Computed values

r²SCAN+rVV10 predicts that the reaction O-Zr(NEtMe)3* + H2O → O-Zr(NEtMe)2(OH)* + HNEtMe (co-reactant's ligand exchange; following O-H* + Zr(NEtMe)4 → O-Zr(NEtMe)3* + HNEtMe; the grafted Zr is bonded to one O and two OH of the surface) on hydroxylated α-Al2O3 (0001) with a bridging OH density of 15.3 nm⁻² (A_cell = 1.37 nm²) has a Δμ_z per cell (z outward, surface after the step minus surface before, any gaseous product removed) of -0.12 e Å.
HISS predicts that an oxygen divacancy (VO–VO) in ordered Hf0.5Zr0.5O2 in No. 7 (first O site with 2 Hf and 2 Zr neighbours (average 2.19 Å), second O site with 2 Hf and 2 Zr neighbours (average 2.19 Å), total moment 0 μB in the 0 charge state and 1 μB in the -1 state, 0 state in a metastable structure) (remark: one charge is never the lowest (negative U); this method missed its lab check) has a (-/0) CTL above the VBM of 5.66 eV and a (-/0) CTL below the CBM of 0.83 eV.
r²SCAN molecular dynamics gives the recoil ejection of O from the surface of bare (-111)-oriented monoclinic HfO2 surface (initial kinetic energy 16.11 eV on the highest O atom (O-Hf bonds to the surface: 2), velocity 50° from the outward normal at a random open azimuth, 1.31 nm² cell, 0 K, one trajectory) a local magnetic moment in the atomic spheres of the O at 5.99 fs of 0.00 μ_B, a local magnetic moment in the atomic spheres of the O at 13.85 fs of 0.58 μ_B, a local magnetic moment in the atomic spheres of the O at 22.92 fs of 0.95 μ_B, a local magnetic moment in the atomic spheres of the O at 33.45 fs of 0.95 μ_B, a local magnetic moment in the atomic spheres of the O at 45.4 fs of 1.06 μ_B and a local magnetic moment in the atomic spheres of the O at 59.94 fs of 1.18 μ_B.
DFT (r2SCAN) predicts that a Ga atom (bonded to 5 O; 4.00 Å from the defect) at an O vacancy holding one H (charge +1; as H on metal; the missing O was bonded to 3 Ga; nearest metals Ga at 1.6 Å, Ga at 2.7 Å, Ga at 3.2 Å, Ga at 3.4 Å and Zn at 3.4 Å) in amorphous Ga-Zn oxide (Ga:Zn = 2:1) (remark: not checked against measurements; a learned potential made the glass; without the cell's charged background, about 0.2 eV higher per unit of positive charge; with the core hole its sign may differ) has an initial-state chemical shift of the Ga 1s binding energy from its mean in the defect-free film of -0.28 eV and a Ga 1s BE shift (initial state only, same atom, defective minus pristine) of 0.09 eV.
hybrid DFT (HSE06) gives substitutional Ga on an Al site near the amorphous Al2O3/amorphous InGa3Zn2O8 interface (4-coordinated site (all O) in amorphous Al2O3, 0.3 Å away from interface 2) (remark: one site in one model) a net magnetic moment (spin only) in charge state 0 of 0.00 μ_B, a shortest bond distance from the Ga atom, to a neighbouring O, charge state 0 of 1.827 Å and a net atomic charge on the Ga atom from IAO population analysis, charge state 0 of 1.15 e.
HSE06 ΔSCF on r²SCAN geometries predicts that interstitial Ag in 4H-SiC in P63mc (4H polytype, charge +1, atom: Si with 4 C at 1.80 to 2.07 Å and 1 Ag at 2.26 Å, 2.3 Å from the defect) (remark: such values missed their lab check; the frozen core may make Si's shifts 10 to 20% too large) has a Si 2p BE shift referenced to the same crystallographic site in the pristine host of 0.80 eV and a Si 2p core-level binding energy shift relative to the average over Si sites in the perfect crystal of 0.82 eV.
r²SCAN with semicore states predicts that an O atom (bonded to 2 Ga and 1 Zn at 1.81 to 2.04 Å) in amorphous In-Ga-Zn oxide (In:Ga:Zn = 1:3:6) (defect-free, quenched sample 7) (remark: such values missed their lab check; a learned potential made the glass; the sign means little, as η is near 1) has a NQCC C_Q for ¹⁷O of 4.48 MHz.
DFT (r2SCAN) predicts that an H on metal at an O vacancy holding two H (charge +2) in Ga-Zn-O in the amorphous phase (Ga:Zn at. ratio 5:1) (remark: such values missed their lab check, which had only other elements; a learned potential made the glass) has a mean magnitude of the ²H quadrupolar coupling constant C_Q over 8 sites of 0.085 MHz, a lowest absolute value of C_Q(²H) across 8 sites of 0.068 MHz, a largest absolute ²H quadrupole coupling constant C_Q among 8 sites of 0.105 MHz and a 1σ variation over 8 sites in the unsigned ²H NMR quadrupolar coupling C_Q of 0.014 MHz.
DFT (PBEsol) predicts that the band of the O-H stretch of hydrogen-bonded OH bonded to two Zr (3 modes per cell) at the reacting site before the step O-H* + SiMe3(NMe2) → O-SiMe3* + HNMe2 on (001) facet of monoclinic ZrO2 hydroxylated to 7.5 bridging OH sites per nm² (1.1 nm² per periodic cell) (remark: not checked against measurements) has an IR intensity per cell with the field normal to the surface of 7.8 km/mol.
DFT (r2SCAN) gives interstitial H in amorphous In-Hf-Zn oxide (In:Hf:Zn = 3:1:2) (145-atom sample no. 6, Fermi level at the conduction band minimum, against ½H2) (remark: a learned potential made the glass; not checked against measurements) a formation energy at the most stable site in charge state +1 of -1.39 eV and a defect formation energy at the lowest-energy site (q = -1, only the hydride counted for q = -1) of 0.57 eV.
PBEsol on rescaled r²SCAN geometries gives F migration by the interstitial mechanism in W2C in P-31m (remark: not checked against measurements; reaching this path from the most stable site may cost more) an E_m (3D diffusion, without ZPE) of 2.33 eV and an energy barrier to diffusion in 3D with zero-point vibrational energy from r2SCAN of 2.37 eV.
HSE06 on r²SCAN geometries predicts that Ga-site Zn in the core of the 30° Ga-core Shockley partial in cubic GaP in No. 216 (Burgers vector 1/6⟨112⟩, line along ⟨110⟩, glide plane (111), core structure: glide set, with its core atoms paired along the line, one defect per 15.4 Å of line) (remark: not checked against measurements) has a thermodynamically stable defect charge state at the core, midgap Fermi level of 1 e and an equilibrium charge state q in the bulk for E_F = E_VBM + E_g/2 of -1 e.
r²SCAN+rVV10//rev-vdW-DF2 gives the reaction CO* → C* + O* on Si-terminated tetragonal WSi2(112) precovered with 14.5 Si per nm² (slab cell with a surface area of 1.24 nm²) (remark: not checked against measurements; the surface itself rearranges; the layer rearranges into a lower form than its reference; an adsorbed state may be short-lived; the search may have missed a lower arrangement of the layer) a ΔE_rxn (species adsorbed separately) of -2.44 eV.
RPBE on rescaled rev-vdW-DF2 geometries predicts that Nb in place of one Al atom 2.4 Å below the Al(111) surface (remark: the same calculation in rev-vdW-DF2 missed its lab check on pure metals) has a substitution energy E_sub (Nb on the Al site, elemental solid reference states) of -0.77 eV and an E_seg (vs. equivalent site 4.7 Å deep, negative when this site is preferred) of 0.38 eV.
r²SCAN + Landauer transport gives tungsten substituted for nickel at the (011) twin boundary in MnP-structured NiSi (segregant areal density 1.51 nm^-2) (remark: this method missed its lab check on pure metals' clean boundaries; may not be converged) a ΔRA relative to the clean boundary of 0.14 fΩ m², an area-normalized resistance of 1.98 fΩ m², an average probability of electron reflection of 52.7 % and a Landauer conductance per unit area of 0.2666 ×10¹⁵ S/m².
DFT (PBEsol) predicts that chlorine grain boundary diffusion in fcc copper at the Σ9 (221)[1-10] symmetric tilt GB (remark: the same calculation in r2SCAN missed its lab check) has a segregation energy relative to the most stable site in bulk Cu (negative = favourable) of -0.69 eV.